SrGe2 [P-3m1]
functional: r²SCAN
ρ × λ (worst axis): 243 ×10⁻¹⁶ Ω m²